* Mg$_5$Rh$_4$Pt in No. 123, (110) surface plane, 8.7 Å thick film: HSE computed electronic band gap 0.0 eV
* InTeS in No. 14: HSE computed electronic band gap 0.0 eV
* La$_6$In$_2$Al in No. 189, (10-10) surface plane, 14.6 Å thick film: HSE computed electronic band gap 0.0 eV
* Sc2SeS in R3m, (11-20) surface, 7.3 Å film: GGA-PBEsol computed electronic band gap 0.0 eV
* In$_2$HfSe$_3$ in No. 11: HSE computed electronic band gap 0.5 eV
* Ni4Zn in R-3m, (10-11) surface, 6.5 Å film: HISS computed electronic band gap 0.0 eV
* CaPS$_3$ in No. 148: HSE06+D3 computed electronic band gap 3.9 eV
* MgLa2Y in P4mm, (110) surface, 5.2 Å film: HSE computed electronic band gap 0.0 eV